[r²SCAN] InGa2Sn (space group P4/mmm): unscreened free-carrier plasma energy ħω_p = 10.64 eV, minimum Drude plasma frequency over polarization directions = 10.52 eV, energy of the lowest plasmon mode = 12.76 eV, LSPR quality factor −ε′/ε″ (λ = 633 nm) = 2.1, absorptance averaged over the solar spectrum in the opaque limit = 10 %, fraction of daylight transmitted by a 10-nm-thick film = 10 %
[r²SCAN] SrPtGe (space group P-6m2, No. 187): CIE 1976 lightness = 82, color coordinate a* = -5, color parameter b* = 3, CIELAB chroma C* = 6
[r²SCAN+rVV10] C5H8N2O5 (space group P-1): bulk modulus = 23 GPa
[r²SCAN] Ho4CoCd (space group F-43m, No. 216): 5d orbital population per Ho atom (occupied states) = 2.2, Ho 5d-band center vs. E_F (occupied states) = -1.40 eV, 3d orbital population per Co atom (occupied states) = 8.0, Co 3d-band center vs. E_F (occupied states) = -1.46 eV, 4d orbital population per Cd atom (occupied states) = 9.9, Cd 4d-band center vs. E_F (occupied states) = -8.92 eV